Fe3Pd5 (P4/mmm), (110) surface, 3.8 Å film by PBEsol => surface formation energy 2.08 J/m²
FePt$_{6}$ (Immm, orthorhombic) by r2SCAN => electronic density of states near the Fermi level (within about 0.4 eV) 1.036 states/eV per atom, near-E$_{F}$ spin polarization -7.75 %, highest spin magnetic moment among all atomic sites 3.354 μ_B
HfZr$_{2}$TiO$_{8}$ (Imm2, orthorhombic) by r2SCAN => enthalpy of formation -3.66 eV atom⁻¹
HfTi$_{2}$SiO$_{8}$(100) (Imm2, orthorhombic), 9.6 Å thick film by HSE06 => theoretical lowest direct band-gap energy E$_{dir}$ 2.828 eV
n = 2 Ruddlesden–Popper Sr$_{3}$Ti$_{2}$O$_{7}$, Br$_{\mathrm{O}}$ center (site 2 of 3), 1 of 14 replaced by PBEsol => substitutional energy 3.40 eV
LiTiTe2 (P-3m1) by HSE06 => net spin moment 0.25 μB/atom
CsCuF3 (I4/mcm) by PBEsol+DMFT => largest paramagnetic-state d-shell local moment at long times 0.951 μ_B, maximum instantaneous local moment of a d shell 0.981 μ_B
sulvanite-type Cu$_{3}$VTe$_{4}$, Ti$_{\mathrm{V}}$ center, 1 of 4 replaced by r2SCAN => a 5.919 Å, average distance from the dopant site to its 4 nearest neighbors 2.637 Å, change in average atomic volume 0.728 %
LiCaSb (Pnma, orthorhombic), Ni$_{\mathrm{Li}}$ center, 1 of 8 replaced by vdW-DF (remark: doubtful: the moment doesn't fit the electron count, so bands are partly filled on this k-mesh) => M$_{tot}$ per cell 0.778 μ_B, highest spin magnetic moment among all atomic sites 0.480 μ_B
AuCrTe$_{2}$(11$\bar{2}$0) (R$\bar{3}$m, rhombohedral), 5.9 Å thick film by PBEsol+DMFT => largest paramagnetic-state d-shell local moment at long times 3.988 μ_B, maximum instantaneous local moment of a d shell 4.123 μ_B
ZrTe, film with its surfaces parallel to the (110) planes, thickness ≈ 10 Å, S substituted for the outermost Te by PBEsol => mean distance to the closest neighbouring atom 2.745 Å, separation of the outermost nuclei along the surface normal 9.179 Å, separation between a replacement atom and the closest atom in the rest of the thin film 2.519 Å
Mg$_{2}$Cd$_{2}$S$_{3}$Te (R3m, rhombohedral), Va$_{\mathrm{Cd}}^{0}$ center (site 1 of 2), 32-atom supercell by r2SCAN+D3(BJ) (remark: doubtful) => M$_{tot}$ per cell 0.301 μ_B, highest spin magnetic moment among all atomic sites 0.144 μ_B
Au2Ag12In5 (C2/m), (110) surface, 13.3 Å film by optPBE-vdW (remark: doubtful: it includes the strain energy of another functional's geometry) => surface formation energy 0.79 J/m²
Ir$_{5}$Rh$_{4}$ (Immm, orthorhombic) by HISS => electronic density of states near the Fermi level (within about 0.2 eV) 0.705 states/eV per atom
Cd$_{7}$Se$_{6}$Te (R3m, rhombohedral), Ag$_{\mathrm{Cd}}$ center (site 5 of 7), 1 of 21 replaced by BEEF-vdW (remark: doubtful: it includes the strain energy of another functional's geometry) => substitutional energy 1.67 eV
Y$_{2}$RuFe$_{3}$ (P6$_{3}$/mmc, hexagonal) by HSEsol => theoretical bandgap 0.00 eV
CoPdSb$_{2}$ (P$\bar{3}$m1, trigonal) by HSE06 => average volume per atom 18.1 Å^3/atom
MgY2Ga2 (P4/mbm), neutral Mg vacancy, 30-atom cell, from the pure elements by PET-OMat-S (machine-learned potential) => formation enthalpy 1.79 eV
Zr$_{2}$ZnAl(100) (I4/mmm, tetragonal), 4.3 Å thick film by HISS => work function Φ 3.60 eV
Ba$_{4}$ZnAl (P4/mmm, tetragonal), Ba$_{\mathrm{i}}^{0}$ center, 24-atom supercell by r2SCAN => electronic density of states near the Fermi level (within about 0.4 eV) 0.949 states/eV per atom
ScTeSe (Cmcm, orthorhombic) by HSE06 => enthalpy of formation -1.42 eV atom⁻¹
LaZrSi (P4/nmm) by SCAN+rVV10 => average volume per atom 24.8 Å^3/atom
HgRhF$_{6}$ (R$\bar{3}$, rhombohedral), Rh$_{\mathrm{i}}^{0}$ center, relative to the pure elements, supercell of 32 atoms by r2SCAN => formation enthalpy -1.21 eV
La$_{2}$Pt$_{4}$ZnGa$_{3}$ (P$\bar{4}$m2, tetragonal), Va$_{\mathrm{Pt}}^{0}$ center (site 3 of 3), relative to the pure elements, supercell of 30 atoms by PBEsol => formation enthalpy 2.17 eV